hydroxylated α-Al2O3(0001), with 15.3 bridging OH per nm², Hf atom (in a molecule with no bond to the surface; bonded to 4 O) of intact adsorbed Hf(OtBu)4, coverage 0.73 per nm² | r2SCAN on r2SCAN+rVV10 geometries | net Bader charge of the hafnium atom in the ground state: 2.55 e | q_Bader(Hf) with the core hole (hole charge included): 2.69 e | Bader electrons gained by the adsorbate upon core-hole creation (overestimates the charge transfer): 0.06
HfNI3 on Hf/N-terminated HfN(100) | optB88-vdW//rev-vdW-DF2 (remark: the same calculation in rev-vdW-DF2 missed its lab check) | ΔE_form (ref. Hf(s), HI(g), NH3(g), H2(g)): -8.85 eV
amorphous SiO2 with a surface OH density of 4.1 nm⁻², reaction O-H* + O-GeBr3* → (O)2GeBr2* + HBr (later ligand exchange; following O-H* + GeBr4 → O-GeBr3* + HBr; the grafted Ge is bonded to one O of the surface), simulation box cross-sectional area: 1.45 nm2 | r2SCAN+rVV10 (remark: one patch of a glass that a learned potential made) | ΔZPE of the activation barrier: -0.14 eV | ΔZPE of the reaction to the separated products: -0.14 eV
intermetallic RuTi (Pm-3m, cubic), bound N–vacancy pair, with the vacancy on the Ru site,, N with 1 Ru and 4 Ti neighbors | r2SCAN | QTAIM atomic charge q(N): -1.51 e | volume of the N atom's Bader basin: 10.8 Å3
amorphous HfO2 on amorphous InGa3Zn2O8, O vacancy with added N (charge +4; spin moment 1 μB; 0.3 Å into the amorphous HfO2 from the interface; nearest its centre are N at 0.0 Å, O at 1.3 Å and O at 1.4 Å) in a stack | PBEsol on HSE06 geometries (remark: atoms' shifts narrowly missed their lab check; one small model of the interface; includes a wider rearrangement of the stack; atoms move off their sites) | defect-induced ΔE_B(O 1s) (initial state, one atom 3.5 Å from the defect center, lower of 2 distinct values there): 0.43 eV | initial-state contribution to the defect-induced O 1s binding-energy shift ΔE_B, averaged over 2 atoms 3.5 Å from the defect center (algebraically higher of 2 distinct shifts at that distance): 0.79 eV | initial-state O 1s XPS shift produced by the defect at a single atomic site 3.6 Å from its center: 0.52 eV
2×1-reconstructed Si(100) slab with both atoms of every dimer singly F-terminated, Zr atom (bonded to 4 Cl, and to 2 F of the surface) of intact adsorbed ZrCl4, surface concentration Γ = 0.85 nm⁻² | r2SCAN ΔSCF on r2SCAN+rVV10 geometries (remark: not checked against measurements; at best metastable, as a reacted form is lower; less sure, as electrons probably drifted into a level that the hole pulls down; less sure for a transition metal in a compound) | ΔBE(Zr 3d5/2) vs. gas-phase ZrCl4 (reference Zr bonded to 4 Cl): -0.98 eV | screening term in ΔE_B(Zr 3d5/2) relative to Zr bound to 4 Cl in ZrCl4(g): -1.42 eV
bare Cu(110), band of the rock of CH3 bonded to Si (mixed with the antisymmetric Si-C stretch of CH3 bonded to Si; the lower in wavenumber of 2 such; 4 modes per cell) at the reacting site after the step SiMe3(NMe2) → SiMe3* + NMe2*, 1.1 nm² cell | r2SCAN+rVV10 (remark: such values missed their lab check in r2SCAN+rVV10; the product may have lower forms) | minimum harmonic wavenumber among the band's modes: 671 cm^-1 | harmonic wave number of the uppermost mode in the band: 734 cm^-1
Sr/Nb co-substituted ZrO2 (monoclinic, P21/c) with cation fractions of 3.12% and 6.25%, respectively, 0 GPa, Zr29Nb2SrO64 quasirandom supercell, single configuration | HSE06 | mean strain-clamped static permittivity, electronic plus ionic: 20.6 | smallest principal static relative permittivity, strain-clamped: 16.8 | second-largest principal static permittivity at constant strain: 21.5 | largest principal static dielectric constant at fixed strain: 23.5
Si22C22O33H66 supercell representing low-k OSG (SiCOH) with one terminal methyl per Si, one Kr atom, at one supercell's bottleneck, with a closest Kr–H contact of 2.78 Å and its centre 1.68 Å from the nearest atom of the empty host | transition-state theory on r2SCAN+rVV10 (remark: not checked against measurements; the glass is a bond-switching model; what the saddle joins is unconfirmed; the top is approximate, as no saddle converged; uncertain by an order of magnitude or more; a real film may be far more permeable) | log_10 of the 25 °C dilute-gas permeability through that cell, expressed in mol s⁻¹ m⁻¹ Pa⁻¹: -19.7 | log_10 of the 200 °C dilute-gas permeability through that cell, expressed in mol s⁻¹ m⁻¹ Pa⁻¹: -17.6 | log_10 of the 400 °C dilute-gas permeability through that cell, expressed in mol s⁻¹ m⁻¹ Pa⁻¹: -16.5
second transition state in the aqueous oxidation of the Si-P bond of SiH2(OH)-PH2 (a cluster model of phosphorus-doped silicon) by H2O2 with HF, 3 further explicit waters, etchant at 1 mol/L, its parts already together, multistep oxidation; at this point: P-O forms, Si-P breaks, O-O breaks and 3 H transfers | B3LYP-D4/C-PCM | silicon–phosphorus separation along the bond to the leaving group: 2.396 angstrom | imag. freq. (abs. value): 425 cm^-1
intermetallic Ni3Al (Pm-3m, cubic), bound N–vacancy pair, with the vacancy on the Ni site, | r2SCAN (remark: not checked against measurements; run without spin, though r2SCAN would give the crystal moments) | log₁₀(N_vac/N_host) for a trapped N fraction of 0.5 at T = 100 °C: -7.0 | log₁₀(N_vac/N_host) for a trapped N fraction of 0.5 at T = 400 °C: -4.3 | log₁₀(N_vac/N_host) for a trapped N fraction of 0.5 at T = 800 °C: -3.1
amorphous In-Ga-O with In:Ga = 1:2, Ga atom (neighbours O at 1.78, 1.79, 1.83 and 1.93 Å; nearest metal In at 3.02 Å; 2.43 Å from the defect) at interstitial H (charge +1; as a hydroxyl; nearest metals Ga at 2.2 Å, Ga at 2.4 Å, Ga at 2.7 Å, Ga at 2.7 Å and Ga at 2.8 Å) | LAK ΔSCF on r2SCAN geometries (remark: not checked against measurements; a learned potential made the glass; includes a lasting rearrangement of the glass; without the cell's charged background, about 0.2 eV higher per unit of positive charge) | Ga 2p core-level binding energy shift relative to the Ga average in the defect-free film: 0.00 eV